Within r2SCAN, the (110) face of tetragonal TiAuAl (I4mm) (10.4 Å film) is found to have a nearest-neighbor distance averaged over all atoms of 2.712 Å, a film thickness measured between the outermost atomic centers of 8.378 Å and a shortest interatomic contact of 2.649 Å. The (001) face of monoclinic Sr₅Sn₂ (C2/c) (4.2 Å film) was studied in r2SCAN, where its nearest-neighbor distance averaged over all atoms equals 3.277 Å, its film thickness measured between the outermost atomic centers equals 3.618 Å and its shortest interatomic contact equals 3.256 Å. Within r2SCAN, the (111) face of cubic Ti₆Sn₂O (Fm3̄m) (9.5 Å film) is found to have a nearest-neighbor distance averaged over all atoms of 2.278 Å, a film thickness measured between the outermost atomic centers of 7.757 Å and a shortest interatomic contact of 2.055 Å. Within r2SCAN, the (001) face of orthorhombic TaV₅W₆ (Immm) (19.6 Å film) is found to have a nearest-neighbor distance averaged over all atoms of 2.633 Å, a film thickness measured between the outermost atomic centers of 17.48 Å and a shortest interatomic contact of 2.579 Å. The (112̄0) face of rhombohedral Cs₅CuBi₂ (R3̄m) (9.7 Å film) was studied in HSE06, where its nearest-neighbor distance averaged over all atoms equals 3.269 Å, its film thickness measured between the outermost atomic centers equals 7.510 Å and its shortest interatomic contact equals 2.598 Å. The (001) face of monoclinic Y₂Zr₂N₃ (C2/m) (5.5 Å film) was studied in r2SCAN, where its nearest-neighbor distance averaged over all atoms equals 2.209 Å, its film thickness measured between the outermost atomic centers equals 3.667 Å and its shortest interatomic contact equals 2.128 Å. The (010) face of orthorhombic CrRh₂ (Cmcm) (13.7 Å film) was studied in r2SCAN, where its nearest-neighbor distance averaged over all atoms equals 2.593 Å, its film thickness measured between the outermost atomic centers equals 12.25 Å and its shortest interatomic contact equals 2.562 Å. The (100) face of orthorhombic Ba₂CdSb₂ (Cmc2₁) (4.9 Å film) was studied in HSE06, where its nearest-neighbor distance averaged over all atoms equals 3.010 Å, its film thickness measured between the outermost atomic centers equals 7.379 Å and its shortest interatomic contact equals 2.812 Å. Within PBEsol, a (112̄0) thin film of PdAgSn₂ (about 10 Å thick, with Ga for the outermost Sn) is found to have a nearest-neighbor distance averaged over all atoms of 2.594 Å, a thickness between the outermost atoms of 8.328 Å and a nearest-neighbour distance from a substitution site to the rest of the slab of 2.467 Å. The (100) face of tetragonal Y₅Bi₄Se (I4/m) (14.5 Å film) was studied in r2SCAN, where its nearest-neighbor distance averaged over all atoms equals 3.002 Å, its film thickness measured between the outermost atomic centers equals 14.30 Å and its shortest interatomic contact equals 2.963 Å. hexagonal Ag₃Sb (P6₃/mmc) was studied in r2SCAN (remark: doubtful: the k-mesh, or the interpolation on it, may be too coarse), where its nearest-neighbor distance averaged over all atoms equals 2.960 Å, its a equals 6.073 Å and its length of lattice vector c equals 4.861 Å. Within r2SCAN, the (100) face of tetragonal Zr₂Sb (I4/mmm) (10.2 Å film) is found to have a nearest-neighbor distance averaged over all atoms of 2.924 Å, a film thickness measured between the outermost atomic centers of 8.463 Å and a shortest interatomic contact of 2.846 Å. Within r2SCAN, the (110) surface of Al4Si (I4/m) (13.2 Å film) is found to have a nearest-neighbor distance averaged over all atoms of 2.718 Å, a film thickness measured between the outermost atomic centers of 12.07 Å and a shortest interatomic contact of 2.664 Å. The (110) face of L21 UNi₂In (4.5 Å film) was studied in PBEsol, where its nearest-neighbor distance averaged over all atoms equals 2.547 Å, its film thickness measured between the outermost atomic centers equals 2.397 Å and its shortest interatomic contact equals 2.499 Å. The (100) face of orthorhombic Ag₂SnSTe₂ (Cmc2₁) (6.6 Å film) was studied in HSE06, where its nearest-neighbor distance averaged over all atoms equals 2.605 Å, its film thickness measured between the outermost atomic centers equals 4.701 Å and its shortest interatomic contact equals 2.513 Å. The (101̄1) face of hexagonal SrZn₂ (P6/mmm) (14.2 Å film) was studied in r2SCAN, where its nearest-neighbor distance averaged over all atoms equals 2.799 Å, its film thickness measured between the outermost atomic centers equals 11.92 Å and its shortest interatomic contact equals 2.533 Å.